H-terminated Si(110), reaction SiCl4(g) + H* → SiCl3* + HCl(g) (exchange with a surface group; the two bonds swap partners) at a surface Si atom, in-plane supercell area 1.25 nm² | ωB97M-V//r2SCAN+rVV10 with a CCSD(T) cluster correction (remark: not checked against measurements) | activation barrier (from the adsorbed state): 3.08 eV | transition-state energy (relative to the separated reactants): 2.74 eV | reverse barrier (from the adsorbed products): 2.28 eV | overall barrier (largest rise from any state to a later one, desorption included): 3.08 eV
MoOCl4 on Mo(110) with 14.3 preadsorbed Zn atoms per nm², slab cell with a surface area of 1.12 nm² | r2SCAN+rVV10//rev-vdW-DF2 (remark: the same calculation in rev-vdW-DF2 missed its lab check on clean surfaces) | adsorption energy (negative if bound): -3.18 eV
adsorbed CCCCC on Al/Co-terminated CoAl(110) | optB88-vdW//rev-vdW-DF2 (remark: the same calculation in rev-vdW-DF2 missed its lab check) | formation energy (against CH4(g) and H2(g)): 8.39 eV
HCl/wz-ZnO(10-10) adsorption system (8.9 molecules nm⁻², initially bare surface), removal of one surface atom as ZnCl2(g), 1.34 nm² slab cell | RPBE//r2SCAN+rVV10 (remark: not checked against measurements; a rebuilt layer, which a real surface needn't reach; an upper bound) | removal energy (at the easiest site found, with any ligands taken from the surface): 0.77 eV
amorphous InGaZnO4, In atom (bonded to 6 O; 3.15 Å from the defect) at interstitial H (charge +1; as a hydroxyl; nearest metals Ga at 2.5 Å, In at 2.7 Å, In at 2.8 Å, Ga at 3.1 Å and In at 3.1 Å) | LAK on r2SCAN geometries (remark: such values missed their lab check, which had only other elements; a learned potential made the glass) | quadrupole coupling C_Q of ¹¹⁵In: 141 MHz
atomic I adsorbed on Ni-terminated δ-Ni2Si(100) (axes b < a < c) | rev-vdW-DF2 | zero-point energy change on adsorption: 0.02 eV | net Bader charge on the adsorbate: -0.22 e | work function change on adsorption (one adsorbate per 1.05 nm²): 0.09 eV | highest harmonic wavenumber of the adsorbate: 113 cm-1
CH3NH2 adsorbed on Mo/Si-terminated tetragonal MoSi2(110) | optB88-vdW//rev-vdW-DF2 (remark: the same calculation in rev-vdW-DF2 missed its lab check on binding energies) | harmonic free energy of adsorption at 10 Pa (200 °C): -0.11 eV | harmonic free energy of adsorption at 10 Pa (300 °C): 0.13 eV | harmonic free energy of adsorption at 10 Pa (400 °C): 0.37 eV
bare Cu(111) versus amorphous SiO2 with 4.1 OH per nm², initial uptake of HfI4 after the inhibitor acetic acid (100 Pa; a layer with a one-molecule gap in each cell wherever it stays), precursor at 10 Pa | transition-state theory on optB88-vdW//r2SCAN+rVV10 (no better than guessing on published processes) (remark: r2SCAN+rVV10 missed its lab check on sticking probabilities; first steps on ideal surfaces, not a film's selectivity; one patch of a glass that a learned potential made; the reference surface relaxed to a lower form; the slab has a lower form; this approach missed its lab check on selectivity; uptake on Cu(111) is rough; uptake on SiO2 may be too high) | log10 of the uptake rate on Cu(111) over that on SiO2 (150 °C): -5.4
solid Fe(CO)5, molecular crystal, space group C2/c, 2 formula units per primitive cell | r2SCAN-D4//rev-vdW-DF2 (remark: the same calculation in rev-vdW-DF2 missed its lab check on differences between like compounds; melting and decomposition are ignored; this method overstates metal-organics' vapor pressures, on average over tenfold) | log10 of the vapor pressure in Pa (-100 °C): -2.1 | log10 of the vapor pressure in Pa (-50 °C): 1.7 | log10 of the vapor pressure in Pa (0 °C): 4.0 | log10 of the vapor pressure in Pa (25 °C): 4.9 | sublimation temperature at a vapor pressure of 1 Torr: 231 K
Mg-Hf co-doped wurtzite AlN with 8.33% Mg and 8.33% Hf on the cation sites, (0001)-oriented film at +1% biaxial strain, single Al40Mg4Hf4N48 special quasirandom structure, monodomain | DFT-r2SCAN (remark: the same calculation in r2SCAN+rVV10 missed its lab check) | piezoelectric constant d33,f of a clamped film (along its normal): 7.55 pm/V
C impurity replacing O at the 180° DW on (010) in the polar o-phase (Pca2_1) of Hf0.5Zr0.5O2, with the tetragonal pattern reversed and the polar layers in register, which is locally Pbca, cations ordered in planes that alternate along c, charge -2, defect at (0.25, 0.75, 0.25) of the non-polar parent's cell, 3-fold O site, one defect per 53 Å² of wall | HSE06 on r2SCAN+rVV10 geometries (remark: not checked against measurements; uncorrected for its images' field, which can attract the wall) | binding energy to the wall (positive if they attract): 0.005 eV | size of its energy difference between the two domains: 0.001 eV
reaction Ni(CO)4* → Ni(CO)3* + CO* on Al/Ni-terminated NiAl(110) precovered with 3.2 CH3 per nm², slab cell with a surface area of 0.94 nm² | rev-vdW-DF2 (remark: this method missed its lab check on clean surfaces' barriers) | energy of the transition state relative to the gas-phase reactant: -1.76 eV
rhombohedral lithium metatantalate (space group R3c, #161), structure type LiNbO3, tensile axis ∥ [2-1-10], other σij = 0 | DFT-r2SCAN | distance between the Li-O neighbours that the load stretches most (at 0% tensile strain): 2.034 Å | distance between the Li-O neighbours that the load stretches most (at 1% tensile strain): 2.059 Å | distance between the Li-O neighbours that the load stretches most (at 2.5% tensile strain): 2.102 Å | distance between the Li-O neighbours that the load stretches most (at 5% tensile strain): 2.184 Å | distance between the Li-O neighbours that the load stretches most (at 7.5% tensile strain): 2.359 Å | distance between the Li-O neighbours that the load stretches most (at 8.1% tensile strain): 2.449 Å
bare NiSi(010), in the setting Pnma, whose b is the shortest axis, surface Ni atom (bonded to 5 Si, and to Ga of the adsorbate; 0.1 Å below the adsorbate-free surface's top heavy atom) beside intact adsorbed GaEt3, coverage 0.89 per nm² | RPBE ΔSCF on r2SCAN+rVV10 geometries (remark: its lab check passed, but had no case like this; the thin slab distorts; the surface is metastable, as it has a lower form; partly dissociated, with a bond stretched by over 18%; at best metastable, as a reacted form is lower) | core-level Ni 2p3/2 binding-energy shift (relative to the substrate's own line): -0.56 eV
H-covered GaN(0001)-(2×2) surface with N adatoms, reaction In(CH3)3(g) + H* → In(CH3)2* + CH4(g) (exchange with a surface group; the molecule's C atom bonds to the surface group's H atom, and the rest of the molecule stays on the surface) at a surface N adatom, in-plane supercell area 1.05 nm² | r2SCAN+rVV10 | Bader charge of the reacting N atom at the transition state: -1.54 e | Bader charge of the reacting H atom at the transition state: 0.36 e | Bader charge of the reacting In atom at the transition state: 1.34 e | Bader charge of the reacting C atom at the transition state: -0.41 e
amorphous SiO2 with one OH group to six Si (modelled as Si36O75H6), reaction Si-O + NH3 → Si-NH2 + H-O of one molecule with one Si-O bond, at one 1.61 Å bond picked as typical, with the attacked Si bonded to 4 O, and the leaving O to 2 Si at an angle of 134° to the bond, in the product | r2SCAN+rVV10 (remark: the glass is a bond-switching model) | Bader charge of the attacked Si: 3.23 e | Bader charge of the leaving O: -1.48 e | Bader charge of the molecule's N: -1.71 e | Bader charge of the transferred H: 0.67 e
the gas-phase dissociation ZnCl2(PH3)⁻ (in loosely held pieces) → ZnCl(PH3) + Cl⁻ | ωB97M-V//ωB97X-D3(BJ) (remark: not checked against measurements) | dissociation energy at 0 K: 1.85 eV
reaction acac* → CH3C(CH)O* + CH3CO* on Ru(10-15), acac: acetylacetonate | harmonic transition-state theory on rev-vdW-DF2 (remark: this method missed its lab check on barriers) | log10 of the forward rate constant in s⁻¹ (200 °C): 6.5 | log10 of the forward rate constant in s⁻¹ (300 °C): 7.7 | log10 of the forward rate constant in s⁻¹ (400 °C): 8.6 | log10 of the backward rate constant in s⁻¹ (300 °C, per site at unit coverages): 7.4
a vacancy of W in free-standing monolayer 2H-WSe2 | DFT-HSE06 (remark: the spin is unsure; may be a broken-symmetry spin state; such sites, shapes and spins missed their lab check) | net spin moment (charge -2): 0.0 μB
O* on hydroxylated m-HfO2(001) at 7.6 bridging OH per nm², surface coverage 0.95 /nm² | r2SCAN+rVV10 | shortest bond from adsorbate O to surface Hf: 2.07 Å | shortest bond from adsorbate O to surface O: 1.49 Å | shortest hydrogen bond (O-H···O, from the surface's H to the acceptor): 1.78 Å
a-In–Ga–Zn–O with cation ratio In:Ga:Zn = 1:2:1, O atom (neighbours Ga at 1.86 Å (which has 3 O), Zn at 1.96 Å (4 O), In at 2.17 Å (6 O); 3.42 Å from the defect) at an O vacancy holding one H (charge 0; as H on metal; the missing O was bonded to 2 In and 1 Ga; nearest metals Zn at 1.7 Å, Ga at 1.9 Å, In at 2.4 Å, In at 2.5 Å and In at 3.8 Å) | LAK on r2SCAN geometries (remark: not checked against measurements; a learned potential made the glass; it may ionize in a larger cell; this form is never the stable one in HSE06) | isotropic ¹⁷O hyperfine coupling: -79.0 MHz | principal ¹⁷O hyperfine value (smallest in size): -68.0 MHz | principal ¹⁷O hyperfine value (middle in size): -68.0 MHz | principal ¹⁷O hyperfine value (largest in size): -101 MHz
additional iridium atom in the amorphous Al2O3 matrix, charge state +3, EF at midgap, averaged over the lowest-energy site of each cell | HSE06 on r2SCAN geometries (remark: not checked against measurements; a learned potential made the glass; the glass settled further in some cells) | solution energy (against a free Ir atom): -1.49 eV
amorphous Al2O3 surface at a coverage of 7.2 F atoms per nm², surface Al atom (bonded to F and 2 O, and to F of the adsorbate; 1.0 Å below the adsorbate-free surface's top heavy atom) beside intact adsorbed WF6, at a coverage of 0.90/nm² | PBEsol ΔSCF on r2SCAN+rVV10 geometries (remark: its lab check passed, but had no case like this; one small patch, and a learned potential made the glass; the surface is metastable, as it has a lower form; its calibration, in a metal, may not carry over; a bond of the surface opens) | core-level Al 2p3/2 binding energy (from the vacuum level of the adsorbate-free surface, calibrated to one measured line): 81.04 eV
hydroxylated α-cristobalite SiO2(101) (single silanols, 4.9 OH/nm²), O atom (in C2H6AlO; bonded to H and Al; accepting an H bond from O) of the adsorbed product of the step O-AlEt2* + H2O → O-AlEt(OH)* + C2H6 (earlier: AlEt3 monomer binds at O-H and loses Et as C2H6), at a coverage of 0.61/nm² | r2SCAN on r2SCAN+rVV10 geometries (remark: the product may have lower forms) | Bader charge of O (ground state): -1.44 e | Bader charge of O (with the core hole, counting its charge): -0.82 e | adsorbate's gain of Bader electrons with the core hole (which overstates the charge transfer): 0.12